Computed values

Formula, Symmetry, Case, Functional, Remark, Result
Pd3In2Sb, -, "(110) film, about 12 Å thick (on the ordered crystal's own axes)", rVV10, -, electronic density of states near the Fermi level (within about 0.2 eV) 0.485 states/eV per atom
copper sulphate, P21/m, "two-dimensional structure, 3 layers", r2SCAN+D4, not the ground state, computed E_gap 1.10 eV
SbGaS2Te, Cc, "I(Te), 1 in 6", LDA, doubtful: it includes the strain energy of another functional's geometry, energy of substitution 0.07 eV
Y3Pt2Zn9, C2/m, "neutral Pt(Zn) (5-fold site), 28-atom cell", PBEsol, doubtful: it relaxed to a cell whose proportions differ from the given one's by over 8%, electronic density of states near the Fermi level (within about 0.4 eV) 0.476 states/eV per atom
RbCrSnSe4, Pm, -, HISS, -, computed maximum bandgap in the neighbourhood of the Fermi energy 0.900 eV; computed electronic gap between occupied and empty levels 0.900 eV; largest local magnetic moment (spin contribution) 3.208 μ_B
HfPtSi, P21/m, -, r²SCAN, -, lattice parameter a 6.559 Å; b-axis length 3.915 Å; c 11.24 Å
PtPd2Te6, R-3, "(10-11) surface, 11.3 Å film", HSE06, -, E_vac − E_F 4.99 eV
Nb2CuAl3, P63/mmc, "(10-10) surface, 4.4 Å film", HSE06, -, computed E_gap 0.00 eV
silver aluminum diselenide, R-3m, "(11-20) slab, 5.6 Å film", HSE06, -, surface energy γ 0.39 J/m^2
MnSnSe4, P2/m, "sheet, 2 layers", r2SCAN+rVV10, -, cleaving energy 0.31 J/m^2
PdNi2Ge2, Pm, "(010) slab, 9.2 Å film", r2SCAN+rVV10, -, E_vac − E_F 4.83 eV
PbSnSe2, R3m, "two-dimensional structure, 1 layer", HISS, -, computed E_gap 1.29 eV
Cr15Ge, Pm-3m, -, MS-PBEl, doubtful, electronic density of states near the Fermi level (within about 0.4 eV) 0.350 states/eV per atom; spin polarization near the Fermi level -43.61 %; largest local magnetic moment (spin contribution) 2.198 μ_B
CoPd, P-3m1, "(10-10) slab, 9.1 Å film", r²SCAN, -, E_vac − E_F 4.80 eV
ordered Sn0.5Ge1.5C, P3m1, "neutral V(C) (next to 1 Ge and 3 Sn), 24-atom cell, from the pure elements", PBEsol, -, defect formation energy -1.15 eV
PbSn4S5, I4, "(100) slab, 9.1 Å film", PBEsol, -, E_vac − E_CBM 3.67 eV
Ru4Ir4Ni, I4/mmm, -, PBEsol, -, computed E_gap 0.00 eV
CaPb3Cu4As4F4, I4mm, -, PBEsol, -, volume per atom 17.3 Å³ per atom
zirconium oxide, -, "(110)-cut slab, about 7 Å thick, with S for the outermost O", PBEsol, -, average distance from each atom to its closest neighbor 2.154 Å; thickness between the outermost atoms 7.236 Å; d_NN between a substituted site and the rest of the film 2.452 Å
ordered GaP0.25As0.5Sb0.25, P-4m2, "S(As), 1 in 8", r²SCAN, doubtful, energy of substitution 0.46 eV
silicon dioxide, C2/m, "Mg(Si) (site 1 of 2), 1 in 12", SevenNet-0 (machine-learned potential), -, energy of substitution 6.56 eV
FeCoPdNi, P4mm, "(110) surface, 3.6 Å film", PET-OMat-S (machine-learned potential), -, surface energy γ 1.98 J/m^2
MoRh2, Pnma, -, PET-OMat-S (machine-learned potential), -, lowest zone-center optical phonon frequency (negative if imaginary) 108.6 1/cm
TaVW4Mo2, P-4m2, "neutral v(W) (site 3 of 3), 32-atom cell", r²SCAN, -, average nearest-neighbor outward relaxation at the defect site -0.028 Å; largest displacement of a host atom 0.111 Å